First-principles data

When CrTiF6 (chromium titanium fluoride) (I4/mmm, tetragonal) is calculated with r²SCAN+U shifted to the HSE06 gap, the calculated blueshift of the absorption onset from the bandgap is 0.98 eV, the threshold energy for direct absorption of 10 per micrometer is 3.23 eV, the direct-transition absorption coefficient α(589 nm) is 0.39 per μm and the theoretical maximum power conversion efficiency of a 0.5 μm thick solar cell from direct absorption is 7.9 %.